Formula; Symmetry; Case; lab value; Method; Calculated energy gap [eV]
PS; C2/c; at 3 GPa; -; rev-vdW-DF2; 1.3
L10 CoPt; -; +3.38% shear strain between [100] and [001]; unstrained CoPt (phase not stated): band gap = 0 eV (metallic, no gap); hybrid DFT (HSE06); 0.0
cubic potassium barium arsenide KBaAs; F-43m, no. 216; on the lattice of KBaSb; -; hybrid DFT (HSE06); 1.2
monoclinic chromium hafnium niobium nitride CrHf2NbN4; C2/m, no. 12; on the lattice of CrTi2NbN4; -; DFT (PBEsol); 0.0